Computed values

## tetragonal NaMn₂F₆ [P4₂/mnm, tetragonal]
DFT-PBE results
ΔEf: -2.50 eV per atom

## monoclinic Cr₅F₁₃ [C2/m, monoclinic], transition: Néel
r2SCAN+U linear response results
Néel temperature in the mean-field approximation (linear response): 963 K
Curie-Weiss temperature from linear response: -539 K
magnon band width W_mag (linear-response method): 85 meV